{"formula": "monoclinic HfO2", "sg": "P21/c", "case": "Ti on Hf's site, charge +1, spin 1/2, about C1 symmetry, nucleus: Ti with 7 O at 1.88 to 2.24 Å, part of the defect, 2.07 Å from the atom with the most spin", "xc": "DD-PBE0 on HSE06 geometries", "integrated spin magnetization in the atom's Voronoi volume [electrons]": -0.034}
{"formula": "orthorhombic (oIII, Pca2_1) Hf0.25Zr0.75O2 with 6.25% of its oxygen sites left vacant without charge compensation", "case": "σ = 0, Zr24Hf8O60 SQS (one configuration), homogeneous P reversal through Pbcm, O anions traversing the metal planes", "xc": "r2SCAN+rVV10", "remark": "not checked against measurements", "polarization reversal barrier [meV per formula unit]": 106.7, "energy of the switched state relative to the initial state, with the dopant sites unchanged [meV per formula unit]": 12.1, "ferroelectric polarization Ps along c, half of the total reversal 2P_s [μC/cm²]": 63.2}
{"formula": "the reaction cyclo[CCCHCHCH]* → CCHCHCHC* on Mo/Si-terminated tetragonal MoSi2(110)", "xc": "harmonic transition-state theory on rev-vdW-DF2", "remark": "this method missed its lab check on barriers; a much lower path may exist", "decadic logarithm of the forward rate coefficient in s⁻¹ at 200 °C": -5.5, "decadic logarithm of the forward rate coefficient in s⁻¹ at 300 °C": -1.9, "decadic logarithm of the forward rate coefficient in s⁻¹ at 400 °C": 0.6, "common logarithm of the rate constant of the back reaction in s⁻¹ at 300 °C": 1.0}
{"formula": "magnesium oxide", "case": "substitutional S on the O site (S_{O}), μ_tot(q = +2) = 0 μB, μ_tot(q = +1) = 1 μB", "xc": "r2SCAN", "remark": "the spin is unsure; one charge would lose its carrier to a band; from an extrapolated curve; such values missed their lab check", "relaxation energy in charge state +2, from the equilibrium geometry of charge state +1 [eV]": 0.73}